rutile titanium dioxide, Co_Ti center, net spin moment: 3 μB for charge +2, 2 μB for charge +1 by HISS (remark: the same atoms are lower as another defect; one charge is never the lowest (negative U); depends on the cell's size; the host itself traps this carrier about as well; this method missed its lab check) => double donor level (2+/+) above Ev 1.04 eV, double donor level (2+/+) below Ec 3.11 eV